DFT results

With r²SCAN, we obtain for the Ni2 Si1 Sr1 (010) surface (Pmmn) (top layer Ni, then SrSi) a vacuum work function of 3.53 eV.
Calculations on the Ba3 Br1 Ga1 S4 (010) surface (Pnma) (top layer Ba, then S) with r²SCAN+rVV10 yield an outward displacement of the outermost Ba atoms relative to the slab centre of -0.36 Å.
With DD-RSH-CAM, we obtain for beryllium at the boron position (BeB) in B1 Ga7 N8 (Cm) an acceptor level (−1/0) above Ev of 0.15 eV and an acceptor level (−1/0) below Ec of 3.70 eV.
Calculations on the nitrogen-nitrogen pair (N_i–N_i) in Al1 N1 with PBE0 (remark: the host may rearrange around N_i–N_i(-4); N_i–N_i(-4) may not be converged) yield an association energy (positive = bound) for (N_i–N_i)⁻⁴ from N_i⁻³ + N_i⁻¹ of -0.21 eV.